Simulation summary

Calculations on GeSc2Te4 [R-3m] with rev-vdW-DF2 yield a formation energy of -0.3 eV atom⁻¹.
With DFT-r2SCAN, we obtain for RuBC [P21/m] a formation energy of 0.3 eV atom⁻¹.
With MS-PBEl, we obtain for CrRu3 [Pm-3m] a formation energy of 0.2 eV atom⁻¹.
With DFT-r2SCAN, we obtain for TiAlCu3 [R3m] (ordered, space group R3m, 50% unlike pairs) a formation energy of -0.2 eV atom⁻¹.
Calculations on MnGe3Te4 [R-3m] with DFT-PBEsol yield a formation energy of -0.1 eV atom⁻¹.
Calculations on ordered SnCdS1.5Se0.5 [Pmm2] with DFT-r2SCAN yield a formation energy of -0.4 eV atom⁻¹.
With DFT-HSE06, we obtain for C10H10Br2N2Pd [C2/m] (remark: doubtful: it includes the strain energy of another functional's geometry) a formation energy of -0.1 eV atom⁻¹.
Calculations on MnGaB [Cmmm] with DFT-r2SCAN yield a formation energy of -0.2 eV atom⁻¹.
Calculations on ordered SnS1.5Se0.5 [C2/m] with TM (remark: doubtful: it includes the strain energy of another functional's geometry) yield a formation energy of -0.5 eV atom⁻¹.
Calculations on Ag2MnGeO5 [P4/nmm] with PBE+U yield a formation energy of -1.3 eV atom⁻¹.
Calculations on Ba2CaSb2 [P-3m1] with RPA@r2SCAN (remark: doubtful: it includes the strain energy of another functional's geometry) yield a formation energy of -1.1 eV atom⁻¹.
Calculations on ordered PdGe0.5Si0.5 [P21] with LAK (remark: doubtful: it includes the strain energy of another functional's geometry) yield a formation energy of -0.2 eV atom⁻¹.
Calculations on Ti3Ru2Ga3 [P-62m] with DFT-r2SCAN yield a formation energy of -0.5 eV atom⁻¹.
Calculations on Cs2CaClI3 [Immm] with PET-OMat-S (machine-learned potential) yield a formation energy of -1.9 eV atom⁻¹.
With DFT (LDA), we obtain for CoAgCu2 [Pmm2] (remark: doubtful: it includes the strain energy of another functional's geometry) a formation energy of 0.3 eV atom⁻¹.
With DFT-PBEsol, we obtain for NbMoO5 [P4/nmm] a formation energy of -2.3 eV atom⁻¹.
With DFT-r2SCAN, we obtain for C4H8N3O4P [P1] (remark: doubtful: it includes the strain energy of another functional's geometry) a formation energy of -0.7 eV atom⁻¹.
With PET-OMAD-S+D3(BJ) (machine-learned potential), we obtain for Hf4Se5S3 [Pm] (Pm order with 46% unlike pairs) a formation energy of -1.4 eV atom⁻¹.
With rSCAN, we obtain for ordered GaP0.2As0.4Sb0.4 [I-4m2] a formation energy of -0.3 eV atom⁻¹.
Calculations on SnSi5 [Fmm2] with DFT-PBEsol yield a formation energy of 0.2 eV atom⁻¹.
With PET-MAD-S 1.6 (machine-learned potential), we obtain for Hf3MoN3 [R3m] a formation energy of -1.1 eV atom⁻¹.
Calculations on Cu2SiSe3 [Cc] with PET-OMat-S (machine-learned potential) yield a formation energy of -0.3 eV atom⁻¹.
Calculations on CdHg2Zn3Se6 [Pmm2] with WC (remark: doubtful: it includes the strain energy of another functional's geometry) yield a formation energy of -0.5 eV atom⁻¹.
Calculations on MgSn4Te5 [I4/m] with MACE-MPA-0 (machine-learned potential) yield a formation energy of -0.4 eV atom⁻¹.